At the vdW-DF2 level, acetone adsorbed on bare Rh(111) (coverage 1.01 per nm², intact) shows a shortest bond from adsorbate C to surface Rh of 2.20 Å.